PET-OMat-S+D3(BJ) (machine-learned potential) gives monoclinic HfSn4S8Se2 (C2/m, No. 12) a volume of 23.2 Å³/atom.